DFT results

With GAM, we obtain for the (001) surface plane of monoclinic Au₃GaSn (No. 11) (8.6 Å thick film) (remark: doubtful: it includes the strain energy of another functional's geometry) a surface energy per unit area of 0.37 J m-2.
With rev-vdW-DF2, we obtain for the (010) surface plane of monoclinic La₆SbBi₅ (No. 12) (20.8 Å thick film) (remark: doubtful: it includes the strain energy of another functional's geometry) a surface energy per unit area of 1.00 J m-2.
Calculations on the (001) surface plane of monoclinic SrBiBS₄ (No. 12) (14.6 Å thick film) with PET-MAD-S 1.6+D3(BJ) (machine-learned potential) yield a surface energy per unit area of 0.26 J m-2.
Calculations on the (110) surface plane of tetragonal HfZr₅Ru₄ (No. 123) (4.6 Å thick film) with r²SCAN+SOC (remark: doubtful: it includes the strain energy of another functional's geometry) yield a surface energy per unit area of 1.90 J m-2.
Calculations on the (11-20) surface of CsCrTe2 (R-3m) (8.3 Å film) with SevenNet-0 (machine-learned potential) yield a surface energy per unit area of 0.25 J m-2.
Calculations on the (10-10) surface of Ti6ZnTe2 (P-62m) (12.2 Å film) with PET-MAD-S 1.6 (machine-learned potential) yield a surface energy per unit area of 1.38 J m-2.
Calculations on the (110) surface plane of tetragonal Pt₂Cu₃ (No. 84) (8.2 Å thick film) with HSE06 (remark: doubtful: it includes the strain energy of another functional's geometry) yield a surface energy per unit area of 1.84 J m-2.
With PBEsol+U+SOC, we obtain for the (100) surface of CsGdTe4 (P4/nbm) (6.8 Å film) (remark: doubtful: it includes the strain energy of another functional's geometry) a surface energy per unit area of 0.39 J m-2.
With MACE-MPA-0 (machine-learned potential), we obtain for the (001) surface plane of oP10-CrB₄ (7.1 Å thick film) a surface energy per unit area of 2.77 J m-2.
Calculations on the (101) surface of CaMg5La4 (P4/mmm) (15.4 Å film) with SevenNet-l3i5 (machine-learned potential) yield a surface energy per unit area of 0.54 J m-2.
With r2SCAN, we obtain for the (100) surface of ScHfTaO6 (P42nm) (9.6 Å film) a surface energy per unit area of 1.34 J m-2.
With MS-PBEl, we obtain for the (100) surface plane of orthorhombic CuBiS₂ (No. 43) (7.6 Å thick film) (remark: doubtful: it includes the strain energy of another functional's geometry) a surface energy per unit area of 0.08 J m-2.
With HSE06, we obtain for the (010) surface plane of monoclinic Y₄CuIn (No. 11) (7.0 Å thick film) (remark: doubtful: it includes the strain energy of another functional's geometry) a surface energy per unit area of 1.09 J m-2.
With PBEsol, we obtain for the (110) surface plane of triclinic BaAs₂Te₂Se₆ (No. 2) (8.6 Å thick film) a surface energy per unit area of 0.17 J m-2.
Calculations on the (110) surface plane of orthorhombic Hg₂SeTe (No. 31) (4.0 Å thick film) with PET-OMat-S (machine-learned potential) yield a surface energy per unit area of 0.13 J m-2.
Calculations on the (110) surface plane of orthorhombic Mg₈Au₃Sn₂ (No. 65) (7.6 Å thick film) with r2SCAN yield a surface energy per unit area of 0.66 J m-2.
Calculations on the (010) surface plane of monoclinic SrVO₃ (No. 11) (5.9 Å thick film) with HSE06 yield a surface energy per unit area of 0.67 J m-2.
Calculations on the (112̄0) surface plane of hexagonal InAu₂Sb (No. 187) (6.5 Å thick film) with PBEsol yield a surface energy per unit area of 0.77 J m-2.
With GAM, we obtain for the (100) surface plane of orthorhombic Mg₂Zn₃SSe₄ (No. 44) (8.0 Å thick film) (remark: doubtful: it includes the strain energy of another functional's geometry) a surface energy per unit area of 0.34 J m-2.
Calculations on the (110) surface plane of tetragonal Ca₅Au₄Ge (No. 123) (10.0 Å thick film) with PBEsol yield a surface energy per unit area of 0.71 J m-2.
With HSE06, we obtain for the (100) surface plane of tetragonal TaAsO₅ (No. 85) (10.0 Å thick film) a surface energy per unit area of 1.28 J m-2.
With HSE06, we obtain for the (100) surface plane of tetragonal Mg₂Cd₃Se₂Te₃ (No. 119) (4.5 Å thick film) a surface energy per unit area of 0.25 J m-2.
With r²SCAN+rVV10, we obtain for the (112̄0) surface plane of rhombohedral PtAuBi₂ (No. 166) (8.0 Å thick film) (remark: doubtful: it includes the strain energy of another functional's geometry) a surface energy per unit area of 0.90 J m-2.
With HSE06, we obtain for the (101) surface plane of scheelite LiLuF₄ (9.2 Å thick film) (remark: doubtful: the cell's symmetry or starting geometry may have kept it from a lower structure) a surface energy per unit area of 1.01 J m-2.
Calculations on the (112̄0) surface plane of rhombohedral BeZn₄S₃Te₂ (No. 160) (5.9 Å thick film) with LDA (remark: doubtful: it includes the strain energy of another functional's geometry) yield a surface energy per unit area of 0.39 J m-2.
Calculations on the (010) surface plane of orthorhombic AgIn₅ (No. 65) (19.6 Å thick film) with HSE06 (remark: doubtful: it includes the strain energy of another functional's geometry) yield a surface energy per unit area of 0.34 J m-2.
With LDA, we obtain for the (0001) surface plane of rhombohedral TaW₂Mo₂ (No. 166) (13.7 Å thick film) (remark: doubtful: it includes the strain energy of another functional's geometry) a surface energy per unit area of 3.65 J m-2.
Calculations on the (110) surface plane of cubic ZrRuRhGa (No. 216) (6.6 Å thick film) with HSE06 (remark: doubtful: it includes the strain energy of another functional's geometry) yield a surface energy per unit area of 2.29 J m-2.
Calculations on the (010) surface plane of monoclinic Ba₃LaO₄ (No. 12) (3.8 Å thick film) with PBEsol yield a surface energy per unit area of 0.51 J m-2.
Calculations on the (001) surface plane of monoclinic Ir₂In₅ (No. 15) (11.4 Å thick film) with HSE06 (remark: doubtful: it includes the strain energy of another functional's geometry) yield a surface energy per unit area of 1.19 J m-2.
Calculations on the (001) surface plane of monoclinic Mg₂Pd₂Ga₃ (No. 12) (6.2 Å thick film) with WC (remark: doubtful: it includes the strain energy of another functional's geometry) yield a surface energy per unit area of 1.47 J m-2.
With PBEsol, we obtain for the (110) surface plane of tetragonal Ti₂Pt₂GaSb (No. 122) (10.7 Å thick film) a surface energy per unit area of 1.85 J m-2.